Task: estimate the r2SCAN result for BaOCl (space group C2/m, #12).
Answer: density 2.839 g/cm^3, average nearest-neighbor distance ⟨d_NN⟩ 2.369 Å, lattice parameter a 7.673 Å, lattice parameter b 7.762 Å, lattice constant c 7.592 Å and conventional-cell β 102.4 deg

Q: What does r2SCAN give for CaPb2O5 (space group P-1, #2)?
A: The density is 7.487 g/cm^3, the average nearest-neighbor distance ⟨d_NN⟩ is 2.154 Å, the lattice parameter a is 5.700 Å, the lattice parameter b is 6.385 Å, the lattice constant c is 7.759 Å and the d_avg (Pb site to first-shell neighbours) is 2.168 Å.

Q: What does PBEsol give for Fe4AuGeC2 (space group P-6m2)?
A: The density is 9.988 g/cm^3, the average nearest-neighbor distance ⟨d_NN⟩ is 2.092 Å, the lattice parameter a is 2.868 Å, the lattice constant c is 12.06 Å and the mean Fe-site bond distance (CN = 3) is 1.913 Å.

Task: estimate the r2SCAN result for Mo2SnSi (space group R3m, #160).
Answer: density 8.442 g/cm^3, average nearest-neighbor distance ⟨d_NN⟩ 2.630 Å, lattice parameter a 3.078 Å, lattice constant c 24.36 Å and mean Si-site bond distance (CN = 6) 2.562 Å

Q: What does r2SCAN give for Sr3CoBi2O9 (space group P-3m1, #164)?
A: The density is 7.059 g/cm^3, the average nearest-neighbor distance ⟨d_NN⟩ is 2.175 Å, the lattice parameter a is 5.793 Å, the lattice constant c is 7.154 Å and the mean Co-site bond distance (CN = 6) is 1.921 Å.

Q: What does r2SCAN give for CaCrO2 (space group P4/mmm, #123) (remark: not the ground state)?
A: The density is 4.220 g/cm^3, the average nearest-neighbor distance ⟨d_NN⟩ is 2.104 Å, the lattice parameter a is 3.928 Å, the lattice constant c is 3.164 Å and the mean Cr-site bond distance (CN = 4) is 1.964 Å.

Q: What does r2SCAN give for Sc3RuCoAl3Ga (space group Pm, #6) (ordered, space group Pm, 33% unlike pairs)?
A: The density is 4.917 g/cm^3, the average nearest-neighbor distance ⟨d_NN⟩ is 2.594 Å, the lattice parameter a is 7.359 Å, the lattice parameter b is 6.394 Å, the lattice constant c is 7.368 Å and the conventional-cell β is 119.8 deg.

Task: estimate the r2SCAN result for Ca2C (space group Fm-3m, #225).
Answer: density 2.482 g/cm^3, average nearest-neighbor distance ⟨d_NN⟩ 2.716 Å, lattice parameter a 6.272 Å and mean Ca-site bond distance (CN = 4) 2.716 Å